Simulation summary

compound & system & functional & remark & local s spin magnetization inside the PAW sphere [electrons] & spin-up minus spin-down p occupancy of the atom's PAW sphere [electrons] \\
\hline
low-density a-InGaZnO$_{4}$ model with ρ = 4.75 g·cm⁻³ & O atom (neighbours Ga at 1.82 Å (which has 4 O), Zn at 1.95 Å (4 O), In at 2.08 Å (5 O); 3.28 Å from the defect) at an O vacancy (charge +1; the missing O was bonded to 2 In, 1 Ga and 1 Zn; nearest metals Ga at 2.1 Å, In at 2.1 Å, Zn at 2.6 Å, In at 2.6 Å and Zn at 3.5 Å) & r²SCAN & a learned potential made the glass; this form is never the stable one in HSE06 & 0.007 & 0.036 \\